Simulation summary

compound & symmetry & system & functional & mean density of states in a window of roughly ±0.4 eV centred on E_F [states/eV per atom] \\
\hline
RuCoCu2Al6 & P3m1 & neutral Al_Ru center, 40-atom supercell & r2SCAN+SOC & 0.262 \\
Ti2NiAs & P-1 & - & r2SCAN & 0.768 \\